Relaxed structures from a DFT study of cleavage through a sheet of interstitial F in the (100) plane of Mo (Im-3m); 2.52 F per nm² or 1 per 4 primitive cells of the plane, neutral cell, cut between atomic planes 1.58 Å apart

They can include metastable forms, forms that only their symmetry keeps from distorting, and reference structures, such as a clean host or a free molecule. Many lattices were held, and may come from another functional. Learned potentials proposed many of the starting structures, and made any amorphous part.

A slab (1 F and 40 Mo atoms), relaxed in r2SCAN with the first 8 atoms held:
41
Lattice="6.3028 0 0 0 6.3028 0 0 0 26.7" pbc="T T F"
Mo 1.576 1.576 12.553
Mo 4.727 1.576 12.553
Mo 1.576 4.727 12.553
Mo 4.727 4.727 12.553
Mo 0 0 14.128
Mo 3.151 0 14.128
Mo 0 3.151 14.128
Mo 3.151 3.151 14.128
Mo 1.403 1.402 6.361
Mo 4.9 1.75 6.362
Mo 4.554 4.554 6.363
Mo 1.75 4.9 6.362
Mo 3.162 0.012 7.793
Mo 3.143 3.143 7.794
Mo 0.012 3.162 7.793
Mo 6.293 6.293 7.793
Mo 1.574 1.574 9.408
Mo 4.731 1.579 9.408
Mo 1.579 4.731 9.408
Mo 4.724 4.723 9.408
Mo 0 0 10.956
Mo 3.151 0.001 10.959
Mo 0.001 3.151 10.959
Mo 3.153 3.153 10.959
Mo 1.574 1.574 15.729
Mo 4.724 1.575 15.726
Mo 1.575 4.724 15.726
Mo 4.725 4.725 15.722
Mo 3.153 0 17.275
Mo 3.149 3.149 17.251
Mo 0 3.153 17.275
Mo 6.296 6.296 17.276
Mo 1.559 1.559 18.907
Mo 4.726 1.577 18.9
Mo 1.577 4.726 18.9
Mo 4.708 4.708 18.89
Mo 3.346 0.124 20.319
Mo 2.983 2.983 20.301
Mo 0.124 3.346 20.319
Mo 6.147 6.146 20.457
F 6.23 6.23 22.36

A slab (1 F and 40 Mo atoms), relaxed in r2SCAN with the first 8 atoms held:
41
Lattice="6.3028 0 0 0 6.3028 0 0 0 26.7" pbc="T T F"
Mo 1.576 1.576 12.553
Mo 4.728 1.576 12.553
Mo 1.576 4.728 12.553
Mo 4.728 4.728 12.553
Mo 0.001 0.001 14.128
Mo 3.152 0.001 14.128
Mo 0.001 3.152 14.128
Mo 3.152 3.152 14.128
Mo 1.399 1.404 6.361
Mo 4.902 1.748 6.361
Mo 4.549 4.557 6.362
Mo 1.753 4.896 6.361
Mo 3.161 0.011 7.792
Mo 3.141 3.141 7.793
Mo 0.01 3.161 7.793
Mo 6.292 6.293 7.793
Mo 1.573 1.573 9.409
Mo 4.73 1.579 9.409
Mo 1.579 4.731 9.408
Mo 4.724 4.724 9.408
Mo 0 0 10.958
Mo 3.151 0 10.96
Mo 0.001 3.152 10.958
Mo 3.152 3.152 10.96
Mo 1.578 1.578 15.724
Mo 4.727 1.577 15.724
Mo 1.576 4.728 15.719
Mo 4.729 4.728 15.72
Mo 3.154 0.007 17.267
Mo 6.302 0.005 17.277
Mo 3.152 3.147 17.267
Mo 0.004 3.15 17.277
Mo 1.552 1.555 18.904
Mo 4.754 1.602 18.904
Mo 1.586 4.723 18.868
Mo 4.721 4.736 18.868
Mo 3.343 0.202 20.313
Mo 2.964 2.955 20.313
Mo 0.144 3.43 20.402
Mo 6.163 6.034 20.401
F 0.013 4.744 22.092

A periodic cell of the crystal with a sheet of the guest (Mo40F), relaxed in r2SCAN with its height free:
{"group": "Pmm2", "cell": {"a": 6.303, "b": 15.963, "c": 6.303}, "sites": [["F", "1d", 0.5, 0.5, 0.6556], ["Mo", "1a", 0, 0, 0.2507], ["Mo", "1a", 0, 0, 0.751], ["Mo", "1c", 0.5, 0, 0.2515], ["Mo", "1c", 0.5, 0, 0.7512], ["Mo", "2f", 0.2284, 0.5, 0.4743], ["Mo", "2f", 0.2459, 0.5, 0.9983], ["Mo", "2g", 0, 0.1981, 0.7518], ["Mo", "2g", 0, 0.1987, 0.2531], ["Mo", "2g", 0, 0.3984, 0.7508], ["Mo", "2g", 0, 0.399, 0.2437], ["Mo", "2h", 0.5, 0.1948, 0.752], ["Mo", "2h", 0.5, 0.1977, 0.2523], ["Mo", "2h", 0.5, 0.3808, 0.7624], ["Mo", "2h", 0.5, 0.3976, 0.2448], ["Mo", "4i", 0.2487, 0.2962, 0.999], ["Mo", "4i", 0.249, 0.2978, 0.4965], ["Mo", "4i", 0.2494, 0.0988, 0.0004], ["Mo", "4i", 0.2496, 0.0989, 0.4992]]}

A periodic cell of the crystal with a sheet of the guest (1 F and 40 Mo atoms), relaxed in r2SCAN with its height free:
41
Lattice="6.3028 0 0 0 6.3028 0 0 0 15.9802" pbc="T T T"
Mo 1.568 1.576 0.8
Mo 1.568 4.73 0.801
Mo 4.719 1.752 0.991
Mo 4.719 4.554 0.999
Mo 0.021 3.153 2.439
Mo 3.115 3.153 2.439
Mo 0.012 0.002 2.459
Mo 3.123 0.002 2.459
Mo 1.568 1.573 4.032
Mo 1.568 4.734 4.032
Mo 4.719 1.573 4.052
Mo 4.719 4.732 4.054
Mo 3.141 0.003 5.592
Mo 6.297 0.003 5.592
Mo 3.138 3.154 5.585
Mo 6.3 3.154 5.585
Mo 1.568 1.582 7.19
Mo 4.719 1.58 7.197
Mo 1.568 4.727 7.19
Mo 4.719 4.73 7.198
Mo 3.143 0.004 8.738
Mo 6.295 0.004 8.738
Mo 3.14 3.156 8.746
Mo 6.298 3.156 8.746
Mo 4.719 1.583 10.344
Mo 4.719 4.73 10.344
Mo 1.568 1.586 10.351
Mo 1.568 4.727 10.352
Mo 3.146 0.006 11.883
Mo 6.292 0.006 11.883
Mo 3.148 3.157 11.903
Mo 6.29 3.157 11.903
Mo 1.568 1.611 13.498
Mo 4.719 1.601 13.477
Mo 1.568 4.705 13.498
Mo 4.719 4.713 13.477
Mo 0.163 0.006 14.942
Mo 2.972 0.006 14.942
Mo 3.143 3.157 15.134
Mo 6.295 3.157 15.134
F 4.719 6.302 15.961
